{"formula": "SrCaSn6", "sg": "R-3m", "xc": "DFT-r2SCAN", "density of states within about 0.4 eV of the Fermi level [states/eV per atom]": 0.407}
{"formula": "orthorhombic Ir2AuZn4", "sg": "Cmmm", "case": "Ga_{Zn} (11-fold site), 1 in 16", "xc": "HSE12", "density of states within about 0.4 eV of the Fermi level [states/eV per atom]": 0.187}
{"formula": "HfTa2TiSe8", "case": "Br_{Se} (site 1 of 8) in a sheet, 1 in 32", "xc": "DFT-r2SCAN", "density of states within about 0.4 eV of the Fermi level [states/eV per atom]": 0.324}
{"formula": "Ni7Ge", "sg": "Fm-3m", "case": "Al substituting for Ge, 1 in 4", "xc": "SOGGA11", "density of states within about 0.4 eV of the Fermi level [states/eV per atom]": 1.491, "spin polarisation near the Fermi level [%]": -39.39, "net spin moment of the cell [μB]": 11.38, "largest spin moment on one atom [μB]": 0.602}
{"formula": "tetragonal Ta2Co3Al3", "sg": "P-4m2", "case": "Fe_{Co} (next to 6 Al, 2 Co and 4 Ta), 1 in 12", "xc": "N12", "remark": "doubtful", "density of states within about 0.4 eV of the Fermi level [states/eV per atom]": 1.031, "spin polarisation near the Fermi level [%]": -0.63, "net spin moment of the cell [μB]": 1.862, "largest spin moment on one atom [μB]": 1.525}
{"formula": "hexagonal Zr4GaC2P", "sg": "P-6m2", "xc": "DFT-PBEsol", "density of states within about 0.4 eV of the Fermi level [states/eV per atom]": 0.438}
{"formula": "rhombohedral Sc4Pd2NiZn", "sg": "R-3m", "xc": "optB88-vdW", "density of states within about 0.4 eV of the Fermi level [states/eV per atom]": 0.768}
{"formula": "Y2Mo2O7 pyrochlore", "xc": "DFT-PBEsol", "density of states within about 0.4 eV of the Fermi level [states/eV per atom]": 0.310, "spin polarisation near the Fermi level [%]": 82.56, "largest spin moment on one atom [μB]": 1.246}
{"formula": "orthorhombic Sc2Ga5Al", "sg": "Pbam", "case": "neutral V_{Sc}, 32-atom cell", "xc": "N12", "density of states within about 0.4 eV of the Fermi level [states/eV per atom]": 0.375}
{"formula": "tetragonal Sr3Ca4Zn", "sg": "P4/mmm", "case": "neutral Ca_{Sr} (site 1 of 2), 32-atom cell", "xc": "DFT-PBEsol", "density of states within about 0.4 eV of the Fermi level [states/eV per atom]": 1.181}
{"formula": "Pd3In", "sg": "Pm-3m", "case": "Ru substituting for In, 1 in 8", "xc": "HISS", "density of states within about 0.4 eV of the Fermi level [states/eV per atom]": 0.399, "spin polarisation near the Fermi level [%]": -5.91, "largest spin moment on one atom [μB]": 2.876}
{"formula": "triclinic TiMo3Se7Te", "sg": "P1", "case": "Cl_{Se} (site 3 of 7), 1 in 14", "xc": "vdW-DF-cx", "density of states within about 0.4 eV of the Fermi level [states/eV per atom]": 0.394}
{"formula": "tetragonal Sc2S", "sg": "P4/nmm", "xc": "DFT (LDA)", "density of states within about 0.4 eV of the Fermi level [states/eV per atom]": 0.830}
{"formula": "hexagonal MgRh6SiAs3", "sg": "P-6m2", "xc": "DFT-PBEsol", "density of states within about 0.4 eV of the Fermi level [states/eV per atom]": 0.451}
{"formula": "TaNb5C3", "sg": "R3", "case": "neutral Nb vacancy (site 3 of 3), 36-atom cell", "xc": "mTASK", "density of states within about 0.4 eV of the Fermi level [states/eV per atom]": 0.428}
{"formula": "hexagonal YbHg2", "sg": "P6/mmm", "case": "La_{Yb}, 1 in 12", "xc": "DFT-r2SCAN", "remark": "doubtful: the average over energy may be far from the value at the Fermi level itself, and can even change the other way", "density of states within about 0.4 eV of the Fermi level [states/eV per atom]": 3.466}
{"formula": "cubic HfZrCr4", "sg": "F-43m", "case": "Sc_{Hf}, 1 in 4", "xc": "DFT-r2SCAN", "density of states within about 0.4 eV of the Fermi level [states/eV per atom]": 0.788}
{"formula": "triclinic MgCu2Zn10", "sg": "P-1", "case": "Co_{Cu} (site 2 of 2), 1 in 4", "xc": "DFT-r2SCAN", "density of states within about 0.4 eV of the Fermi level [states/eV per atom]": 0.295}
{"formula": "Cr3Ir", "sg": "Pm-3n", "case": "Sn substituting for Ir, 1 in 8", "xc": "r²SCAN+rVV10+SOC", "density of states within about 0.4 eV of the Fermi level [states/eV per atom]": 1.180}
{"formula": "tetragonal Ti4CrGe3", "sg": "I4/mcm", "xc": "DFT-PBEsol", "density of states within about 0.4 eV of the Fermi level [states/eV per atom]": 0.808, "shear modulus (Hill average) [GPa]": 80.87, "Young's modulus (Hill average) [GPa]": 207.7, "elastic constant C11 [GPa]": 307.5, "elastic constant C12 [GPa]": 112.7, "elastic constant C13 [GPa]": 72.49}
{"formula": "orthorhombic LaZn3Si", "sg": "Fmm2", "xc": "DFT-HSE06", "density of states within about 0.4 eV of the Fermi level [states/eV per atom]": 0.217, "shear modulus (Hill average) [GPa]": 62.74, "Young's modulus (Hill average) [GPa]": 149.0, "Poisson's ratio (Hill average)": 0.188, "longitudinal speed of sound in a polycrystal [km/s]": 5.085, "transverse speed of sound in a polycrystal [km/s]": 3.154}
{"formula": "orthorhombic CaV3Sb4", "sg": "Fmmm", "case": "W_{V} (site 1 of 2), 1 in 12", "xc": "DFT-r2SCAN", "density of states within about 0.4 eV of the Fermi level [states/eV per atom]": 0.756}
{"formula": "orthorhombic Ca2Ag4Zn3Al", "sg": "C222", "case": "Cd_{Zn} (8-fold site), 1 in 9", "xc": "MGGAC", "remark": "doubtful", "density of states within about 0.4 eV of the Fermi level [states/eV per atom]": 0.398}
{"formula": "hexagonal tungsten mononitride", "sg": "P-6m2", "case": "La_{W}, 25% La", "xc": "DFT-PBEsol", "density of states within about 0.4 eV of the Fermi level [states/eV per atom]": 0.346}
{"formula": "orthorhombic PtAu4Ag", "sg": "Cmc21", "case": "neutral Ag_{Pt}, 36-atom cell", "xc": "DFT-r2SCAN", "density of states within about 0.4 eV of the Fermi level [states/eV per atom]": 0.311}
{"formula": "HfZrSbAs", "sg": "P63mc", "case": "neutral Sb-on-As antisite, 32-atom cell", "xc": "DFT-r2SCAN", "density of states within about 0.4 eV of the Fermi level [states/eV per atom]": 0.303}
{"formula": "La2AgF8", "sg": "C2/m", "xc": "optB88-vdW", "density of states within about 0.4 eV of the Fermi level [states/eV per atom]": 0.250}
{"formula": "tetragonal Sc4CSb2", "sg": "I4/mmm", "xc": "DFT-r2SCAN", "density of states within about 0.4 eV of the Fermi level [states/eV per atom]": 0.733}
{"formula": "hexagonal TiNbAlN", "sg": "P-6m2", "xc": "DFT (LDA)", "density of states within about 0.4 eV of the Fermi level [states/eV per atom]": 0.460}
{"formula": "trigonal TiMoN2", "sg": "P-3m1", "case": "O_{N}, 1 in 18", "xc": "DFT-r2SCAN", "density of states within about 0.4 eV of the Fermi level [states/eV per atom]": 0.331}
{"formula": "rhombohedral Ti2InS", "sg": "R-3m", "xc": "r²SCAN+SOC", "density of states within about 0.4 eV of the Fermi level [states/eV per atom]": 0.804}
{"formula": "Zr4Ru7Si6", "sg": "Im-3m", "case": "neutral Ru vacancy (12-fold site), 34-atom cell", "xc": "N12", "density of states within about 0.4 eV of the Fermi level [states/eV per atom]": 0.649}